First-principles data

GdCo3Ga2 (P6/mmm) / DFT-r2SCAN / density of states within about 0.4 eV of the Fermi level 0.703 states/eV per atom / spin polarisation near the Fermi level -30.83 % / largest spin moment on one atom 6.913 μB
orthorhombic Ga3 Ni1 Pt4 Y2 (C222), silicon atom occupying a gallium lattice site (8-fold site), 1/9 substitution / HISS / density of states within about 0.4 eV of the Fermi level 0.369 states/eV per atom